First-principles data

Compound & Symmetry & Theory & Average volume per atom [A^3/atom] \\
\hline
lanthanum iridium phosphide LaIr2P2 & #129 & r2SCAN meta-GGA & 17.0 \\
C14H13BrClN3O3 & #2 & r2SCAN+rVV10 & 10.2 \\
uranium copper arsenide U2Cu4As5 & #139 & r2SCAN meta-GGA & 17.9 \\
K3SbSe3S & #161 & r2SCAN+rVV10 & 30.7 \\